Calculated properties

CsGeBr2Cl (Cm) / r²SCAN+rVV10 / density 3.93 g cm⁻³ / energy relative to competing phases 1 meV per atom / cohesion energy 3.18 eV/atom
CaSeO4·2H2O (C2/c, No. 15) / r²SCAN+rVV10 / density 2.83 g cm⁻³ / energy relative to competing phases 3 meV per atom / cohesion energy 4.08 eV/atom; vs measured: density 2.75 g/cm³ (298 K)
NaAlTe2 (Pna21) / DFT (PBE) / density 3.58 g cm⁻³ / energy relative to competing phases 7 meV per atom / cohesion energy 3.02 eV/atom
MnFe2Sn2O7(OH)3 (Pmn21, No. 31) / DFT (r2SCAN) / density 5.47 g cm⁻³ / energy relative to competing phases 58 meV per atom / cohesion energy 4.61 eV/atom
Fe3B2 (iron boride) (Cmmm, No. 65) / DFT (r2SCAN) / density 6.98 g cm⁻³ / energy relative to competing phases 29 meV per atom / cohesion energy 5.50 eV/atom / density of states at the Fermi level 0.41 per eV per atom
chromium trioxide (P4/nmm, No. 129) / r²SCAN+rVV10 / density 3.19 g cm⁻³ / energy relative to competing phases 208 meV per atom / cohesion energy 4.57 eV/atom / density of states at the Fermi level 0.19 per eV per atom; vs measured: CrO3 (Ama2): cohesive energy 1733.6 kJ/mol (standard enthalpy of atomisation at 298 K); CrO3 (orthorhombic, Ama2): density 2.81 g/cm³
HfTiTe (hafnium titanium telluride) (C2/m, No. 12), spin polarization neglected / r²SCAN+rVV10 / density 8.86 g cm⁻³ / cohesion energy 5.24 eV/atom / density of states at the Fermi level 0.49 per eV per atom
Ba2CrTaO6 (barium chromium tantalum oxide) (Fm-3m, No. 225) / DFT (r2SCAN) / density 7.67 g cm⁻³ / cohesion energy 6.38 eV/atom
ZrNBr (Pmmn) / r²SCAN+D4 / density 4.69 g cm⁻³ / energy relative to competing phases 33 meV per atom
FeO (P321) / r²SCAN+U / density 5.88 g cm⁻³; vs measured: FeO (Fm-3m): density 6 g/cm³ (300 K)
CaB2C2 (I4/mcm), no spin / DFT (r2SCAN) / density 2.68 g cm⁻³ / cohesion energy 6.36 eV/atom / density of states at the Fermi level 0.02 per eV per atom
Cs3Au3Sb2 (cesium gold antimonide) (R-3m, No. 166) / DFT (r2SCAN) / density 6.80 g cm⁻³ / energy relative to competing phases -40 meV per atom / cohesion energy 2.76 eV/atom
intermetallic LaCu5Ga3 (Cmcm, No. 63) / DFT (r2SCAN) / density 7.59 g cm⁻³ / cohesion energy 3.82 eV/atom / density of states at the Fermi level 0.37 per eV per atom
RbLiCd3S4 (Cm) / DFT (r2SCAN) / density 4.15 g cm⁻³ / energy relative to competing phases 10 meV per atom / cohesion energy 2.96 eV/atom
ThFeH3 (thorium iron hydride) (Cmcm, No. 63) / DFT (PBEsol) / density 9.65 g cm⁻³ / density of states at the Fermi level 0.23 per eV per atom
tetragonal calcium disilicide / DFT (r2SCAN) / density 2.62 g cm⁻³ / energy relative to competing phases 29 meV per atom / density of states at the Fermi level 0.25 per eV per atom; vs measured: density 2.58 g/cm³ (α-ThSi2 type, high-pressure high-temperature synthesised form, X-ray diffraction)
CuMn2F6 (copper manganese fluoride) (C2/m, No. 12) / DFT (r2SCAN) / density 4.37 g cm⁻³ / cohesion energy 4.23 eV/atom
LaPdSb (lanthanum palladium antimonide) (P63/mmc, No. 194) / DFT (r2SCAN) / density 7.95 g cm⁻³ / energy relative to competing phases -103 meV per atom / cohesion energy 4.79 eV/atom / density of states at the Fermi level 0.18 per eV per atom
Pb2WO5 (lead tungsten oxide) (C2/m, No. 12) / DFT (r2SCAN) / density 7.98 g cm⁻³ / energy relative to competing phases 3 meV per atom / cohesion energy 5.35 eV/atom
rhodium(III) oxide (R-3m, No. 166) / DFT (r2SCAN) / density 7.60 g cm⁻³ / energy relative to competing phases 252 meV per atom / cohesion energy 4.52 eV/atom; vs measured: Rh2O3 (phase not stated): density 8.2 g/cm³ (described as amorphous powder)
tin selenohypodiphosphate (P21/c, No. 14) / r²SCAN+rVV10 / density 4.97 g cm⁻³ / energy relative to competing phases 12 meV per atom / cohesion energy 3.32 eV/atom; vs measured: density 5.056 g/cm³ (single crystal, calculated from X-ray cell)
Ca4NiO5 (R-3m) / DFT (r2SCAN) / density 3.94 g cm⁻³ / energy relative to competing phases 40 meV per atom / cohesion energy 5.49 eV/atom
ZrMnFe4 (F-43m) / DFT (r2SCAN) / density 7.42 g cm⁻³ / energy relative to competing phases 4 meV per atom / cohesion energy 4.71 eV/atom / density of states at the Fermi level 0.87 per eV per atom
L12 TiCo3 (Pm-3m) / DFT (PBEsol) / density 8.50 g cm⁻³ / density of states at the Fermi level 1.28 per eV per atom